First-principles data

- WTiSi2 in #26, uniaxial [010] strain of +1.5%: BLYP electronic DOS in a window of about ±0.2 eV centered on the Fermi energy 0.725 states/eV per atom
- delta-TiN, (110) in-plane biaxial strain of -1%: PBEsol electronic DOS in a window of about ±0.2 eV centered on the Fermi energy 0.396 states/eV per atom, mean magnitude of the group velocity on the Fermi surface 7.406 10⁵ m/s, strain energy per atom 4.358 meV per atom, mean in-plane stress σ_∥ (positive = tensile) -6.622 GPa
- WSiC2 in P3m1: PBE+SOC electronic DOS in a window of about ±0.2 eV centered on the Fermi energy 0.324 states/eV per atom
- LaYAu2Bi4 in #99, uniaxial [100] strain of +2%: SCAN electronic DOS in a window of about ±0.2 eV centered on the Fermi energy 0.405 states/eV per atom
- Ca2NbSnO6 in P4/mmm: PBEsol electronic DOS in a window of about ±0.2 eV centered on the Fermi energy 0.318 states/eV per atom
- LiGaSSe in #156, (0001) in-plane biaxial strain of +2%: r2SCAN+rVV10 electronic DOS in a window of about ±0.2 eV centered on the Fermi energy 0.145 states/eV per atom
- Ti2IrPdSi4 in #6, (001) in-plane biaxial strain of -1.5%: PBE electronic DOS in a window of about ±0.2 eV centered on the Fermi energy 0.585 states/eV per atom, strain energy per atom 2.343 meV per atom, mean in-plane stress σ_∥ (positive = tensile) -1.540 GPa
- LaPd5 in #191, (0001) in-plane biaxial strain of -3%: PBE electronic DOS in a window of about ±0.2 eV centered on the Fermi energy 0.721 states/eV per atom, strain energy per atom 26.28 meV per atom, mean in-plane stress σ_∥ (positive = tensile) -8.210 GPa
- Pt3In5Al in P3m1, -1.5% uniaxial strain along [0001]: PW91 electronic DOS in a window of about ±0.2 eV centered on the Fermi energy 0.380 states/eV per atom
- Sr2SmIn in Fm-3m: PBE electronic DOS in a window of about ±0.2 eV centered on the Fermi energy 3.433 states/eV per atom, mean magnitude of the group velocity on the Fermi surface 0.682 10⁵ m/s, spin polarization near E_F 83.34 %, maximum site-projected spin moment 5.737 Bohr magnetons
- VTi3Si4 in Pmmm, +0.5% biaxial strain in the (001) plane: PBE electronic DOS in a window of about ±0.2 eV centered on the Fermi energy 0.636 states/eV per atom
- ZnSiSb2 in P3m1: vdW-DF-cx electronic DOS in a window of about ±0.2 eV centered on the Fermi energy 0.300 states/eV per atom
- VPBr in P-6m2, on the lattice of TaPBr: PBE electronic DOS in a window of about ±0.2 eV centered on the Fermi energy 0.940 states/eV per atom
- PdGe in #186, with the lattice vectors of PbGe: PBEsol electronic DOS in a window of about ±0.2 eV centered on the Fermi energy 0.588 states/eV per atom
- MnP-type IrSi in #62, under 10 GPa pressure: LDA electronic DOS in a window of about ±0.2 eV centered on the Fermi energy 0.351 states/eV per atom
- FePtNi2 in #187: LAK electronic DOS in a window of about ±0.2 eV centered on the Fermi energy 1.105 states/eV per atom, mean magnitude of the group velocity on the Fermi surface 3.029 10⁵ m/s, spin polarization near E_F -73.18 %, maximum site-projected spin moment 3.059 Bohr magnetons
- α-Ta: revPBE electronic DOS in a window of about ±0.2 eV centered on the Fermi energy 1.296 states/eV per atom, mean magnitude of the group velocity on the Fermi surface 6.125 10⁵ m/s
- ZrNiAl in #189: r²SCAN electronic DOS in a window of about ±0.2 eV centered on the Fermi energy 0.458 states/eV per atom
- CdSn2CuO4 in #99, under 3 GPa pressure: rev-vdW-DF2 (remark: doubtful) electronic DOS in a window of about ±0.2 eV centered on the Fermi energy 0.145 states/eV per atom
- Fe7Ni in #229, (111) in-plane biaxial strain of +1.6%: RPBE electronic DOS in a window of about ±0.2 eV centered on the Fermi energy 0.790 states/eV per atom, spin polarization near E_F -41.16 %, maximum site-projected spin moment 2.676 Bohr magnetons
- Ti4NbN5 in #12, uniaxial [100] strain of +1%: r²SCAN electronic DOS in a window of about ±0.2 eV centered on the Fermi energy 0.422 states/eV per atom
- CaOsO2Se in #123: PBE electronic DOS in a window of about ±0.2 eV centered on the Fermi energy 0.420 states/eV per atom
- AuCu3-type Pd3Mg: PBEsol electronic DOS in a window of about ±0.2 eV centered on the Fermi energy 0.996 states/eV per atom
- Zr2TiN in #194: PBEsol electronic DOS in a window of about ±0.2 eV centered on the Fermi energy 0.901 states/eV per atom